monoclinic GeSSe in C2, atomic ordering with C2 symmetry / GGA-PBEsol / ΔHf -0.27 eV atom⁻¹
MoNi in P-6m2 / r²SCAN / cell volume per atom 13.2 Å³/atom
WNi in P4/mmm, +1.6% biaxial strain in the (001) plane / rSCAN / near-Fermi-level density of states (DOS, window half-width ≈ 0.2 eV) 0.816 states/eV per atom / average Fermi velocity 4.347 10⁵ m/s / mean in-plane stress σ∥ (positive = tensile) 6.374 GPa
rhombohedral ordered Ge1.5Si1.5N4 in R-3m, +1% isotropic strain within the (0001) plane / SevenNet-0 (machine-learned potential) / elastic strain energy 3.762 meV per atom / mean in-plane stress σ∥ (positive = tensile) 6.305 GPa
monoclinic Al2GaIn3N6 in Cm, +1% isotropic strain within the (100) plane / GGA-PBE / computed band gap Eg 0.80 eV
tetragonal Nb3Ca2NaO10 in P4/mmm / r²SCAN / cell volume per atom 14.1 Å³/atom
orthorhombic CrWO4 in Cmmm / GGA-PBE (remark: doubtful) / near-Fermi-level density of states (DOS, window half-width ≈ 0.4 eV) 0.193 states/eV per atom
MoCrSi2 in P21, -1.6% biaxial strain in the (001) plane / GGA-PBE / near-Fermi-level density of states (DOS, window half-width ≈ 0.2 eV) 0.707 states/eV per atom / electron spin polarization in an energy window around EF 16.32 %
GaS (gallium(II) sulfide), two-dimensional structure, uniaxially strained in-plane by +0.8%, normal to a shortest lattice vector / HSE06@PBE / ionization potential 6.75 eV
InAlSb2 in F-43m / PET-MAD-S 1.6 (machine-learned potential) / cell volume per atom 32.1 Å³/atom
rhombohedral SnMn3N in R-3m, +2.4% biaxial strain parallel to (0001), zero out-of-plane strain / r²SCAN / magnetization M 0.00 Bohr magnetons per atom [expt.: unstrained SnMn3N (perovskite, Pm-3m): saturation moment per atom = 0.396 μB (ferromagnetic, per Mn atom)]
tetragonal RuZrBa2O6 in P4/mmm / GGA-PBE / ΔHf -2.54 eV atom⁻¹